Computed values

Calculations on the (100) surface plane of SrAu5Zn (space group I-4m2, tetragonal) (7.1 Å slab) with r²SCAN+SOC (remark: doubtful) yield a density of states within about 0.2 eV of the Fermi level of 0.248 states/eV per atom.
Calculations on the (001) surface plane of SrAu3Sn2 (space group C2/m, monoclinic) (13.2 Å slab) with LDA yield a density of states within about 0.2 eV of the Fermi level of 0.319 states/eV per atom.
Calculations on a (110)-oriented film of AgCu3 (around 8 Å thick, {100} surface in the parent cubic setting, substitutional In on the outermost Ag sites) with r2SCAN yield a density of states within about 0.2 eV of the Fermi level of 0.353 states/eV per atom.
Calculations on a (11-20) film of Co2NiSi3 (about 8 Å thick ({110} on the underlying cubic axes), with Mn for the outermost Co) with r2SCAN yield a density of states within about 0.2 eV of the Fermi level of 0.606 states/eV per atom.
Calculations on the (111) surface plane of Fe2Rh6B (space group Fm-3m, cubic) (8.9 Å slab) with PBEsol yield a density of states within about 0.2 eV of the Fermi level of 0.800 states/eV per atom, a spin polarisation near the Fermi level of 10.13 % and a largest spin moment on one atom of 3.314 μB.
Calculations on the (100) surface of SrAg2Al2 (space group I4/mmm) (4.3 Å film) with LDA (remark: doubtful) yield a density of states within about 0.2 eV of the Fermi level of 0.741 states/eV per atom.
With PBEsol, we obtain for the (100) surface plane of Co3NiCu3 (space group I4mm, tetragonal) (3.7 Å slab) a density of states within about 0.2 eV of the Fermi level of 1.140 states/eV per atom, a spin polarisation near the Fermi level of -71.29 % and a largest spin moment on one atom of 1.906 μB.
With LDA, we obtain for the (0001) surface plane of V3Se4 (space group P6_3/m, hexagonal) (8.3 Å slab) a density of states within about 0.2 eV of the Fermi level of 1.095 states/eV per atom.